At the r2SCAN level, monoclinic Ti4Pd20AgAu11In4 (P2/m) shows a bulk modulus of 165 GPa.
According to r2SCAN, orthorhombic ThNbB4 (Cmmm) has a volume of 12 Å³/atom.
At the r2SCAN level, tetragonal AgAlSi2As4 (I-4) shows a formation energy of -0.2 eV/atom.
At the r2SCAN level, the (11-2) surface of monoclinic Ac2MgGeO6 (C2/m) shows a surface energy of 1.4 J/m2.
According to r2SCAN, cubic MnNi2Ag3 (Fd-3m) has a shear modulus of 48 GPa and a Young's modulus of 127 GPa.
At the r2SCAN level, orthorhombic Pt5Zn2 (Ibam) shows a volume of 15 Å³/atom.
At the derived from HSE06, and from the study of a defect (r2SCAN, against HSE06's band edges) level, a vanadium-for-Ac substitution in cubic Ac2GaAlO6 (Fm-3m) shows a distance of V's acceptor level from the nearer band edge of 2.42 eV.
According to r2SCAN, the (312) surface of tetragonal Nb2B (I4/mcm) has a surface energy of 2.9 J/m2.
At the r2SCAN level, hexagonal Sr3SiO5 (P6_3mc) shows a density of 4.31 g/cm³, an energy above competing phases of 44 meV/atom and a cohesive energy of 5.88 eV/atom.
At the HSE06 level, orthorhombic CaMgHf2O6 (Pmc2_1) shows a computed least direct gap of 6.31 eV and a computed band gap with spin-orbit coupling of 6.28 eV.
According to r2SCAN, tetragonal Ir2TaO6 (P4_2/mnm) has a volume of 11 Å³/atom.
At the r2SCAN level, cubic Be3N2 (Pn-3m) shows a density of 2.75 g/cm³ and a cohesive energy of 5.11 eV/atom. When Be3N2 (α, cubic, Ia-3) is measured, the density is 2.71 g/cm³ (theoretical).
According to r2SCAN, the (102) surface of tetragonal V2O5 (P4/n) has a surface energy of 0.2 J/m2.
According to r2SCAN, tetragonal Fe18CoGa4Te4 (P4/mmm) has a largest atomic moment of 2.90 μB, a magnetisation of 1.46 T, a size of the spin polarisation at Fermi level of 22 % and a lead of parallel spins over the best other order of 42 meV per magnetic atom.
According to PBE0, monoclinic AlSbO4 (P2_1/c) has a volume of 10 Å³/atom.
At the r2SCAN+rVV10 level, Li2PbCd21Se24 (R3) shows a formation energy of -0.7 eV/atom.